* HfGeO4 (space group I41/a): HSE06+D3 isotropic shear modulus 110 GPa, isotropic Young's modulus 287 GPa, isotropic Poisson's ratio 0.308, elastic constant C11 460 GPa, elastic constant C12 188 GPa, elastic constant C13 149 GPa